DFT results

optB88-vdW//rev-vdW-DF2 run on C2H5* + O* → CH3CH* + OH* on Mo(110) (remark: not checked against measurements) finished: reaction energy (each species adsorbed separately) = 0.79 eV
rev-vdW-DF2//r²SCAN+rVV10 run on pristine Ru(0001), reaction RuO4 → RuO3* + O* at a full inhibitor layer of hexanethiol (bound by HexSH → C6H13S* + ½ H2; 5.7 per nm²), less one molecule per cell,, A = 1.57 nm² per cell (remark: not checked against measurements) finished: reaction energy (from the separated reactants to the adsorbed products) = -3.89 eV